Ir9La4B2 in P-3m1 was studied in r²SCAN+rVV10, where its K0 equals 202 GPa. Pt7OsRu8VSc15 in R3m was studied in r2SCAN, where its K0 equals 163 GPa. MnTi4O10 in I41/a was studied in r2SCAN, where its K0 equals 193 GPa. Within r2SCAN, Al2ZnRh2Li2Si in P-4m2 is found to have a K0 of 135 GPa. Tc2W7Si in P4/mmm was studied in r2SCAN, where its K0 equals 312 GPa. BN (boron nitride) in P-6m2 was studied in r2SCAN, where its K0 equals 130 GPa. Experimentally, BN (cubic, F-43m) has a bulk modulus of 401 GPa (polycrystal, 298 K). Sr2Hf6N9 in P-31m was studied in r2SCAN, where its K0 equals 172 GPa. Hf2InB2 in P-6m2 was studied in r2SCAN, where its K0 equals 157 GPa. Li2H3IO6 in P6_3 was studied in r²SCAN+rVV10, where its K0 equals 58 GPa. Co9S4 in I4/m was studied in r2SCAN, where its K0 equals 70 GPa. Within r2SCAN, Pd4Ni12B in Cmcm is found to have a K0 of 196 GPa. Sc4BiSb3 in Pm-3m was studied in r²SCAN+rVV10, where its K0 equals 71 GPa. CdN2H6F2 in C2/m was studied in r²SCAN+D4, where its K0 equals 56 GPa. Within r2SCAN, W2La3Li3O12 in Ia-3d is found to have a K0 of 126 GPa. Within r2SCAN, SnRh2Ca2 in P4/mbm is found to have a K0 of 83 GPa. Within PBEsol, Ca2SrSiO5 in I4/mcm is found to have a K0 of 101 GPa. Within r2SCAN, Al2Ga2Ni3 in I4/mmm is found to have a K0 of 152 GPa. Within r2SCAN, RhCu6O8 in P-1 is found to have a K0 of 126 GPa. Within r2SCAN, CaY4Cu4Zn in P4/m is found to have a K0 of 64 GPa. Al8Hf3Sc in R3m was studied in r2SCAN, where its K0 equals 120 GPa. TiGa2Li2GeO8 in R3 was studied in r2SCAN, where its K0 equals 82 GPa. Within r2SCAN, MgGa2Te4 in Pc is found to have a K0 of 28 GPa. Cs3Al11O18 in P-3m1 was studied in r2SCAN, where its K0 equals 104 GPa. BiY3O6 in R-3 was studied in r2SCAN, where its K0 equals 113 GPa.